| Formula | Method | Ir orbital moment for magnetization along [1 1 $\bar{1}$] [Bohr magnetons] | Mn orbital moment for magnetization along [1 1 $\bar{1}$] [Bohr magnetons] | Ir orbital moment for magnetization along [1 $\bar{1}$ 0] [Bohr magnetons] | Mn orbital moment for magnetization along [1 $\bar{1}$ 0] [Bohr magnetons] |
|---|---|---|---|---|---|
| full-Heusler Ir$_{2}$MnAl | r2SCAN + spin-orbit coupling | -0.008 | 0.057 | 0.006 | 0.059 |